Calculated properties

compound & system & theory & remark & minimum migration energy for one hop [eV] & solution energy at the easiest hop's saddle against bulk Mg [eV] \\
\hline
an extra Mg atom in amorphous TiN & relaxed from the largest voids, mean over sites & RPBE on r2SCAN geometries & the same calculation in r2SCAN missed its lab check; a learned potential made the glass; single hops understate the barrier to diffusion & 1.61 & 1.87 \\